According to PBE0-D3(BJ), the gas-phase reaction GaMe2(SH) → GaMe2 + SH has an interatomic distance from gallium to the sulfur atom of the leaving ligand in the reactant of 2.211 angstrom, a cumulative Wiberg-Mayer bond order of the leaving ligand to the remaining fragment of 1.09, a reciprocal of the compliance constant of the bond that breaks of 195 N/m, an atoms-in-molecules (AIM) charge on the leaving ligand in the reactant of -0.51 e and an electronic bond dissociation energy without fragment relaxation of 384 kJ/mol.